Simulation summary

Within r2SCAN molecular dynamics, a recoiling S atom in WS2 (2H polytype, bonded to 3 W, 168-atom cell at 0 K, at r2SCAN+rVV10's lattice, kicked about 3° off [11-20], 47° from pointing at a bonded neighbour, on a line that passes 0.2 Å from the S atom 3.2 Å ahead) (remark: not checked against measurements; from the kinematics of one head-on collision with a free atom) is found to have a minimum Xe ion energy to give the threshold recoil (for any lasting damage) of 37.6 eV and a minimum electron energy to give the threshold recoil (for any lasting damage) of 273 keV.
A struck Sb lattice atom in AlSb (aluminum antimonide) [F-43m, #216] (4 Al nearest neighbours, 144-atom supercell at 0 K, initial velocity ~3° from [100] and 52° from the vector to one of those neighbours, aimed to miss the Al atom 4.7 Å ahead by 2.0 Å) was studied in r2SCAN molecular dynamics (remark: not checked against measurements; from the kinematics of one head-on collision with a free atom), where its minimum Xe ion energy to give the threshold recoil (for any lasting damage) equals 12.5 eV and its minimum electron energy to give the threshold recoil (for any lasting damage) equals 474 keV.
Within r2SCAN molecular dynamics, a struck C lattice atom in SiC (silicon carbide) [P63mc, #186] (4H structure, 0 K, supercell of 192 atoms, struck atom 4-fold coordinated by Si on one of the symmetry-distinct sites, initial velocity ≈3° from [10-10] and 59° from the line to a bonded atom, aimed 0.7 Å wide of the Si atom 3.5 Å down the path) (remark: not checked against measurements; from the kinematics of one head-on collision with a free atom) is found to have a minimum Xe ion energy to give the threshold recoil (for any lasting damage) of 101 eV and a minimum electron energy to give the threshold recoil (for any lasting damage) of 149 keV.
Within r2SCAN molecular dynamics, a struck B lattice atom in BN (boron nitride) (hexagonal BN structure, bonded to 3 N, 192-atom cell at 0 K, at r2SCAN+rVV10's lattice, kicked about 3° off [10-10], 59° from pointing at a bonded neighbour, on a line that passes 0.1 Å from the N atom 2.9 Å ahead) (remark: not checked against measurements; from the kinematics of one head-on collision with a free atom) is found to have a minimum Xe ion energy to give the threshold recoil (for any lasting damage) of 229 eV and a minimum electron energy to give the threshold recoil (for any lasting damage) of 254 keV.